| crystal | symmetry | system | functional | result |
|---|---|---|---|---|
| tetragonal ZnAl2GeN4 | #121 | - | optPBE-vdW | single-crystal elastic constant C33 258.1 GPa; single-crystal elastic constant C44 154.2 GPa; VRH Poisson's ratio 0.248; isotropic aggregate V_P 8.380 km/s; v_t (polycrystal) 4.850 km/s; θ_D from the mean sound velocity 715.8 K |
| rhombohedral intermetallic Rh4Ir | #166 | - | PBEsol | single-crystal elastic constant C33 609.4 GPa; single-crystal elastic constant C44 167.3 GPa; VRH Poisson's ratio 0.252; isotropic aggregate V_P 6.189 km/s; v_t (polycrystal) 3.565 km/s; θ_D from the mean sound velocity 493.6 K |
| tetragonal Ca2Cu2BiSb (calcium copper bismuth antimonide) | #115 | - | PBEsol | single-crystal elastic constant C33 116.8 GPa; single-crystal elastic constant C44 32.82 GPa; VRH Poisson's ratio 0.242; isotropic aggregate V_P 4.067 km/s; v_t (polycrystal) 2.373 km/s; θ_D from the mean sound velocity 275.9 K |
| trigonal InAlPSb | #156 | - | r2SCAN | single-crystal elastic constant C33 131.6 GPa; single-crystal elastic constant C44 25.19 GPa; VRH Poisson's ratio 0.275; theoretical Vickers hardness (H_v, empirical model) 4.673 GPa; isotropic aggregate V_P 4.714 km/s; v_t (polycrystal) 2.626 km/s |
| LaHgGa | P63/mmc | - | PBEsol | single-crystal elastic constant C33 62.74 GPa; single-crystal elastic constant C44 40.10 GPa; VRH Poisson's ratio 0.274; isotropic aggregate V_P 3.491 km/s; v_t (polycrystal) 1.948 km/s; θ_D from the mean sound velocity 222.6 K |
| hexagonal intermetallic Mg6CuGa2 | #189 | - | r2SCAN | single-crystal elastic constant C33 68.25 GPa; single-crystal elastic constant C44 29.08 GPa; VRH Poisson's ratio 0.261; isotropic aggregate V_P 5.272 km/s; v_t (polycrystal) 3.000 km/s; θ_D from the mean sound velocity 372.6 K |
| tetragonal intermetallic LaIr2In2 | #139 | - | r2SCAN | single-crystal elastic constant C33 167.8 GPa; VRH Poisson's ratio 0.419; isotropic aggregate V_P 3.482 km/s; v_t (polycrystal) 1.298 km/s; θ_D from the mean sound velocity 156.1 K |
| trigonal In2Zn2O5 (indium zinc oxide) | #164 | - | rev-vdW-DF2 | single-crystal elastic constant C33 68.70 GPa; single-crystal elastic constant C44 14.01 GPa |
| Sr2ZrTiN4 | P4mm | - | r2SCAN | single-crystal elastic constant C33 178.2 GPa; single-crystal elastic constant C44 55.20 GPa; VRH Poisson's ratio 0.313 |
| tetragonal LiCd2GaTe4 (lithium cadmium gallium telluride) | #121 | fixed LiCd2InTe4 cell | PBEsol | single-crystal elastic constant C33 42.05 GPa; single-crystal elastic constant C44 18.61 GPa; VRH Poisson's ratio 0.290; isotropic aggregate V_P 3.009 km/s; v_t (polycrystal) 1.637 km/s; θ_D from the mean sound velocity 168.9 K |
| MgGd3O | R-3m | - | r2SCAN | single-crystal elastic constant C33 124.5 GPa; single-crystal elastic constant C44 40.49 GPa; maximum atom-resolved spin moment 7.133 μ_B; VRH Poisson's ratio 0.246; isotropic aggregate V_P 4.106 km/s; v_t (polycrystal) 2.384 km/s |
| tetragonal BaCa3S4 (barium calcium sulfide) | #123 | - | PBEsol | single-crystal elastic constant C33 125.8 GPa; single-crystal elastic constant C44 26.30 GPa; VRH Poisson's ratio 0.244; isotropic aggregate V_P 5.635 km/s; v_t (polycrystal) 3.281 km/s; θ_D from the mean sound velocity 369.7 K |